Computed values

[HSE06 hybrid DFT] monoclinic HfO₂ (P2₁/c, #14), Rh_Hf, charge +2, spin 3/2, about C1 symmetry, nucleus: O with 1 Rh at 1.90 Å and 2 Hf at 2.11 to 2.17 Å, 1.9 Å from the atom with the most spin (remark: a lower, rearranged state exists): p-orbital spin population in the atom's PAW sphere = 0.115 electrons
[HSE06 hybrid DFT] α-Al₂O₃ (R3̄c, #167), Cuᵢ–Ga_Al center, charge +3, spin 1, about C1 symmetry, nucleus: O with 4 Al at 1.91 to 2.12 Å and 1 Cu at 1.92 Å, 1.92 Å from the atom with the most spin, the higher in isotropic coupling's size of 2 such: p-orbital spin population in the atom's PAW sphere = 0.140 electrons
[HSE06 hybrid DFT] m-ZrO₂, Y_Zr, charge +1, spin 1, about C1 symmetry, nucleus: O with 2 Zr at 2.12 to 2.14 Å, 1 O at 2.26 Å and 1 Y at 2.26 Å, 2.65 Å from the atom with the most spin (remark: a lower, rearranged state exists): p-orbital spin population in the atom's PAW sphere = 0.394 electrons
[HSE06 hybrid DFT] beta-Ga2O3 (C2/m), Ca on Ga's site next to Cl on O's site, charge +1, spin 1/2, on the O site with 3 Ga at a mean 1.91 Å and the Ga site with 6 O at a mean 2.00 Å, about C1 symmetry, nucleus: O with 3 Ga at 1.83 to 1.95 Å, 2.97 Å from the atom with the most spin: p-orbital spin population in the atom's PAW sphere = 0.023 electrons